* cyclo[CH(CH2CH3)CH2CH2CH2CH2CH2] adsorbed on Ru(10-15): rev-vdW-DF2 shortest C-Ru distance (adsorbate C, surface Ru) 2.53 Å, maximum C-C bond length within the adsorbate 1.54 Å, intra-adsorbate C–H bond length 1.14 Å